Compound; Method; Remark; Result
Hf(101̄0) (P6₃/mmc)/LiO(101̄0) (P6₃/mmc) interface, coincidence cell 2; r²SCAN+rVV10 with HSE06 band edges; this method failed a lab check: a barrier's change between two metals on one substrate; "electron injection barrier 0.894 eV; hole injection barrier 3.47 eV"
Y₀.₈In₀.₂O₁.₅/4H-SiC; r²SCAN with hybrid band edges; "a learned potential made the glass; this method failed a lab check: barrier for electrons"; electron tunneling barrier -0.607 eV
VGe₂ on SiGe(110); r²SCAN with HSE06 band edges; -; "electron injection barrier 0.725 eV; hole injection barrier 0.309 eV"
VSi₂ on CdZnTe₂(110); r²SCAN with HSE06 band edges; "this method failed a lab check: a barrier's change between two contacts on one III–V crystal; this method failed a lab check: a barrier's change between two nitrides or other such compounds on Si or Ge"; "electron injection barrier 0.469 eV; hole injection barrier 1.01 eV"